compound & symmetry & case & method & result \\
\hline
Ba₄Fe₄O₁₁ & Amm2 & - & HSE & computed energy band gap 1.6 eV \\
TiV₂C₂ & Immm & - & r²SCAN & atomic volume 11 Å3/atom \\
CaSc2O4 & Pnma & (100) surface & r²SCAN & surface energy 1.3 J/m^2 \\
Be35AuO36 & P3m1 & - & r²SCAN & atomic volume 7 Å3/atom \\
Cs₂GeCl₆ & Fm3̄m & - & r2SCAN+rVV10 & shear modulus 8 GPa; modulus of elasticity in tension 21 GPa \\
Hf₂NbB₆ & P6/mmm & - & r²SCAN & density ρ 9.84 g/cm³; E_compound − E_competing phases 5 meV per atom; E_coh per atom 7.22 eV/atom; total density of states (TDOS) at EF 0.20 per eV per atom \\
TiTa₃ & Cmmm & - & r²SCAN & shear modulus 45 GPa; modulus of elasticity in tension 125 GPa \\
ordered Ag₂BeSiTe₃.₈₇₅S₀.₁₂₅ & P1 & - & HSEsol & computed energy band gap 1.7 eV \\
Ni₃Ga₇ & Im3̄m & (111) slab & the study of adsorption in HSE06 (starting from r2SCAN's structures) & Ead of O using HSE06 0.38 eV; Ead of N using HSE06 0.62 eV; HSE06 adsorption energy difference ΔE_N* − ΔE_O* 0.248 eV \\
Sr₁₆Ni₁₅OsO₄₈ & Cm & - & r2SCAN+U & shear modulus 48 GPa; modulus of elasticity in tension 122 GPa \\
La₂Rh₂In & C2/c & - & r²SCAN & density ρ 8.42 g/cm³; E_compound − E_competing phases 26 meV per atom; E_coh per atom 5.02 eV/atom; total density of states (TDOS) at EF 0.63 per eV per atom \\
Ni₂CrS₄ & C2/m & - & r²SCAN & net magnetic moment μ 0.0 μB/atom \\
ZrNbN & P4/nmm & - & r²SCAN & net magnetic moment μ 0.0 μB/atom \\
stannite Cu₂MgSnSe₄ & - & - & r²SCAN & bulk modulus B0 59 GPa \\
In₂₄IrAs₇Se₂₄ & Cm & - & r2SCAN+rVV10 & net magnetic moment μ 0.0 μB/atom \\
M-fergusonite PrNbO₄ & - & - & r²SCAN & bulk modulus B0 110 GPa \\